Within vdW-DF-C09, Cs4Li3AgTi2Te8 (C2) (remark: doubtful: it includes the strain energy of another functional's geometry) is found to have a mixing energy relative to Cs2Li2TiTe4 and Cs2Ag2TiTe4 in the C222 structure of 0.504 meV per atom.

Within PET-MAD-S 1.6 (machine-learned potential), Cs2LiAgTiTe4 (P2) is found to have a mixing energy relative to Cs2Li2TiTe4 and Cs2Ag2TiTe4 in the C222 structure of -3.454 meV per atom.